First-principles data

the gas-phase ligand exchange Pt(CH3)2(cod) + SiH2I2 → Pt(CH3)(cod)I + SiH2ICH3 (cod: 1,5-cyclooctadiene) was studied in PBE0-D3(BJ)//ωB97X-D3(BJ) (remark: not checked against measurements; part of the path wasn't followed, so the barrier may be higher), where its transition-state enthalpy at 298 K (relative to the separated reactants, singlet path, step 1 of 2) equals 76.7 kJ/mol. Within DFT-HSE06, Si(As)–Si(As) in ZB gallium arsenide (charge -1, spin 1/2, about C2v symmetry, nucleus: As with 4 Ga at 2.45 to 2.46 Å, 4.01 Å from the atom with the most spin, mean of 2 alike) (remark: probably depends on the cell's size; rough, as it's sensitive to the k-mesh; the isotropic part lacks core polarization; in a test radical the isotropic part was over 25% off the all-electron value) is found to have an isotropic ⁷⁵As hyperfine coupling a of -10.6 MHz and an axial ⁷⁵As hyperfine coupling b (A∥ = a + 2b) of 6.57 MHz. Within LAK on r2SCAN geometries, an O atom (bonded to 2 In and 2 Zn; to 1 In and 3 Zn without the defect; 2.50 Å from the defect) at an O vacancy (charge +2; the missing O was bonded to 1 In and 2 Zn; nearest metals In at 2.2 Å, Zn at 2.7 Å, Zn at 2.8 Å, Zn at 2.8 Å and Zn at 3.0 Å) in amorphous In-Ga-Zn-O (In:Ga:Zn = 5:1:6) (remark: such values missed their lab check; a learned potential made the glass; includes a lasting rearrangement of the glass) is found to have a quadrupole coupling C_Q of ¹⁷O of -2.78 MHz. A Cu atom (in C5H12CuNO; bonded to O and N, and to 2 O of the surface) of the adsorbed product of the step O-H* + Cu(dmap)2 → O-Cu(dmap)* + Hdmap (dmap = 1-dimethylamino-2-propoxo) on α-cristobalite SiO2(101) surface with 4.9 single silanol groups per nm² (surface concentration Γ = 0.61 nm⁻²) was studied in PBEsol ΔSCF on r2SCAN+rVV10 geometries (remark: not checked against measurements; the product may have lower forms; about the mean of a spin-split line; less sure for a transition metal in a compound), where its core-level Cu 2p3/2 binding-energy shift (relative to Cu bonded to 2 O and 2 C in gaseous Cu(hfac)(vtms)) equals -0.21 eV. Within DFT-r2SCAN, ZnO (space group P63mc) with 1.39% La occupancy of the Zn sites (5.9×10²⁰ La atoms per cm³) (periodic charge-neutral doping, pristine r2SCAN lattice constants, SOC not included) (remark: not checked against measurements) is found to have a Fermi level above the conduction band edge of 0.852 eV. Ca(Al)–C(Al) in corundum (alumina) (charge -1, spin 1/2, about C1 symmetry, nucleus: C with 3 O at 1.34 to 1.43 Å, part of the defect and with the most spin) was studied in DD-PBE0 on HSE06 geometries, where its isotropic ¹³C hyperfine coupling a equals 704 MHz, its axial ¹³C hyperfine coupling b (A∥ = a + 2b) equals 76.2 MHz and its net spin on the atom (in its Voronoi cell) equals 0.707 electrons. interstitial O in amorphous In-Ga-Zn oxide (In:Ga:Zn = 2:3:1) (charge 0, as a peroxide ion, with O bonded to Ga at 1.97 Å, In at 2.33 Å, In at 2.57 Å, and O bonded to In at 2.28 Å, In at 2.43 Å) was studied in DFT-r2SCAN (remark: a learned potential made the glass), where its O-O bond length equals 1.500 Å, its highest harmonic wavenumber of the defect's atoms, with the host held equals 838 cm-1 and its mean Bader charge of that O equals -0.72 e. Within LAK with a full core hole on r2SCAN geometries, an O atom (neighbours Ga at 1.90 Å (which has 4 O), In at 2.11 Å (5 O), In at 2.21 Å (6 O), Zn at 2.25 Å (5 O); 3.72 Å from the defect) at an O vacancy (charge 0; the missing O was bonded to 2 In, 1 Ga and 1 Zn; nearest metals Ga at 2.2 Å, Zn at 2.2 Å, In at 2.3 Å, In at 2.6 Å and In at 3.0 Å) in amorphous In-Ga-Zn-O (In:Ga:Zn = 2:1:1) (convolved with a 1 eV broadening function, energies calibrated on the observed peak of ZnO) (remark: such values missed their lab check; a learned potential made the glass; includes a lasting rearrangement of the glass) is found to have an onset of the O K-edge absorption (where the cross-section reaches 0.25 Mb) of 532.21 eV, a centroid of the O K-edge absorption (over 528 to 548 eV) of 538.24 eV, a peak energy of the O K-edge absorption (1st of 3 peaks) of 535.1 eV, a peak energy of the O K-edge absorption (2nd of 3 peaks) of 537.9 eV and a peak energy of the O K-edge absorption (3rd of 3 peaks) of 542.8 eV. a SnS2-supported PtSSe layer (Se-Pt-S bottom to top) in AbC BcA registry (site letters run upward, cations lowercase and anions uppercase, layers constrained to equal in-plane lattice constants) was studied in HSE06 on r2SCAN+rVV10 geometries (remark: not checked against measurements), where its theoretical band gap equals 1.26 eV. Within DFT-r2SCAN, a single silicon vacancy near the boundary between SiO2 and (001) Si0.5Ge0.5 epitaxially strained to Si (depth in Si0.5Ge0.5 = 2.2 Å relative to interface 1, first-shell neighbours 2×Ge, 2×Si) (remark: one site in one model; one charge is only metastable; the same calculation in HSE06 missed its lab check) is found to have a transition level above valence band of Si0.5Ge0.5 (-1/-2) of 0.50 eV. A C atom (in C2H6Al; bonded to 3 H and Al) of reacted AlMe3 (split into C2H6Al (on Ga and O) and CH3 (on Ga)) on clean (010) surface of β-Ga2O3 (surface concentration Γ = 0.73 nm⁻²) was studied in HSE06 ΔSCF on r2SCAN+rVV10 geometries (remark: its lab check passed, but had no case like this; the surface is metastable, as it has a lower form; other products may be lower), where its core-level C 1s binding energy (from the vacuum level of the adsorbate-free surface, calibrated to one measured line) equals 289.51 eV. gaseous Mg(OiPr)2 (name: diisopropoxomagnesium) was studied in binary-encounter-Bethe (BEB) theory on Hartree-Fock orbitals with an ωB97M-V threshold (remark: not checked against measurements), where its total electron-impact ionization cross section at 70 eV equals 21.8 Å², its total electron-impact ionization cross section at 100 eV equals 21.4 Å², its total electron-impact ionization cross section at 200 eV equals 17.2 Å², its total electron-impact ionization cross section at 500 eV equals 10.2 Å² and its total electron-impact ionization cross section at 1000 eV equals 6.19 Å².